With PBEsol on HSE06 geometries, we obtain for aluminum replacing yttrium in cubic Y₂O₃ (Ia3̄) (charge -1, spin 1/2, on the Y site with 6 O at a mean 2.28 Å, about C1 symmetry, nucleus: Y with 6 O at 2.22 to 2.47 Å, with the most spin) (remark: hardly checked against measurements for such a metal; the orbital term is left out, and may be large; the isotropic part lacks core polarization) a ⁸⁹Y isotropic hyperfine coupling constant of -63.4 MHz and an Y-89 axial HFCC b (A∥ = a_iso + 2b) of -2.76 MHz.